- ZrTi2N3 in C2/m, (010)-plane biaxial strain: -2.4%: CHGNet 0.3.0 (machine-learned potential) E_strain 10.71 meV per atom, mean in-plane stress σ_∥ (positive = tensile) -7.087 GPa
- rock salt AgCl, (001)-plane biaxial strain: -1%: DFT-LDA E_strain 1.252 meV per atom, mean in-plane stress σ_∥ (positive = tensile) -1.007 GPa
- CoPtNi2Si4 in Pm, +1.6% uniaxial deformation along [100]: SevenNet-0 (machine-learned potential) E_strain 0.876 meV per atom, uniaxial tensile stress (negative in compression) 1.313 GPa
- In3PAsSb in Imm2, (001)-plane biaxial strain: +0.75%: TPSS E_strain 0.533 meV per atom, mean in-plane stress σ_∥ (positive = tensile) 0.487 GPa
- In4AlP3As2 in R3m, -2.4% biaxial strain in the (0001) plane, other dimensions held: MACE-MPA-0 (machine-learned potential) E_strain 15.68 meV per atom, mean in-plane stress σ_∥ (positive = tensile) -4.153 GPa
- Ta3W2Cr3N4 in P4mm, -1.2% biaxial strain in the (001) plane: PET-OMAD-S (machine-learned potential) E_strain 7.453 meV per atom, mean in-plane stress σ_∥ (positive = tensile) -9.054 GPa
- Y2ScInN4 in C2/m, -2.4% uniaxial deformation along [001]: DFT-LDA E_strain 6.698 meV per atom, uniaxial tensile stress (negative in compression) -7.041 GPa
- Pb2TeS in R-3m, -1% uniaxial deformation along [11-20]: DFT (PBEsol) E_strain 0.539 meV per atom, uniaxial tensile stress (negative in compression) -0.551 GPa